Simulation summary

Mo3Se4 (R-3), C substituting for Se (3-fold site), 1 in 16 by TASK -> calculated largest energy gap near the Fermi level 1.008 eV, calculated HOMO-LUMO gap 0.075 eV [experiment: undoped Mo3Se4 (Chevrel phase, R-3): band gap = 0 eV (a metal, no gap)]
(311)-oriented Po surface (Pm-3m), 6.0 Å thick film by DFT-HSE06 (remark: doubtful) -> calculated lowest direct bandgap 0.597 eV